crystal	space group	functional	remark	static relative permittivity	experiment
defect chalcopyrite CdAl₂Te₄	-	DFT (PBE)	-	10.7	-
Al3 Ga1 In2 P6	Cm	DFT (PBEsol)	-	11.9	-
Ag3 As1 Ca3 P2	P6̄2m	DFT (PBEsol)	doubtful	31.4	-
Mg1 O3 Si1	C2/m	DFT (PBE)	-	14.4	Mg1 O3 Si1 (phase not stated): static permittivity = 6 (ceramic, at 1 MHz)
Be4Se3S	P-43m	DFT (r2SCAN)	-	7.4	-
ilmenite-type LiTaO3	R-3	DFT (r2SCAN)	-	19.3	LiTaO3 (R3c): static permittivity = 44 (single crystal, SAW substrate)
Ge1 O7 Si1 Y2	Cm	DFT (PBEsol)	-	10.1	-
Na1 S1 Sb1 Se1	R3m	DFT (PBE)	doubtful	89.3	-
Ag1 Au1 K4 P2	C2/m	DFT (PBEsol)	doubtful	12.6	-
La1 Nb1 O8 Si2	I4̄m2	DFT (PBEsol)	-	17.3	-
Al1 B2 N3	Cmc2₁	DFT (PBEsol)	-	9.0	-
Ag4Br3Cl	Pm-3m	DFT (PBE)	-	21.1	-
HfTiO4	P4/nbm	DFT (PBE)	-	33.3	HfTiO4 (phase not stated): static permittivity = 34.6 (ceramic, furnace-cooled (low) form)
H6 K1 Rb2 Sc1	Fm3̄m	DFT (PBE)	-	15.1	-
Na2LiAlF6	Fm-3m	DFT (PBE)	-	26.9	-
Ba1 Se2	C2/c	DFT (r2SCAN)	doubtful	10.8	-
Al3 As2 P1	Imm2	DFT (PBE)	-	11.2	-
Cu4 O1 S1	P4̄3m	DFT (PBEsol)	doubtful	10.8	-
As1 Ga2 In2 P3	Pmm2	DFT (r2SCAN)	doubtful	12.9	-
antifluorite Na₂Se	Fm3̄m	DFT (PBEsol)	-	7.2	-
Li1 Na1 Nb2 O6	R3	DFT (PBEsol)	-	40.5	-
RbO3Br	R3m	DFT (PBEsol)	-	6.6	-
As1 Ca6 N2 Sb1	Fm3̄m	DFT (PBE)	doubtful	35.6	-
half-Heusler VCoSn	F4̄3m	DFT (PBE)	doubtful	50.1	-
Th4O4Se3S	I4mm	DFT (PBEsol)	doubtful	25.2	-
B6P	R-3m	DFT (PBEsol)	-	7.9	-
GaIn2B5N8	Pm	DFT (r2SCAN)	doubtful	12.8	-
Ge2 O6 Ti1	C2	DFT (PBEsol)	-	6.7	-
Al3 C4 Ga1 Li4	P4̄3m	DFT (PBEsol)	doubtful	13.2	-
Al2 Ga1 Li3 O6	C2/m	DFT (PBEsol)	-	26.6	-
CsLiCl2	P4/nmm	DFT (PBEsol)	-	7.5	-
Br8 Cd1 Li6	Fm3̄m	DFT (PBEsol)	-	12.5	-